DFT results

HSE06 at r2SCAN's lattice run on beta-silicon nitride (P6₃/m, #176), C_Si-Ge_Si pair, q = -2, point group C1 (remark: further local modes may be missing) finished: mean C–N distance (defect C to 3 N neighbours) = 1.492 angstrom
HSE06 at r2SCAN's lattice run on aluminum nitride, Cᵢ, +4 charge state, C_3v configuration finished: mean C–N distance (defect C to 3 N neighbours) = 1.375 angstrom
PBEsol run on h-boron nitride (P6₃/mmc, #194), C_B, at the measured lattice, charge +1, D3h symmetry finished: mean C–N distance (defect C to 3 N neighbours) = 1.372 angstrom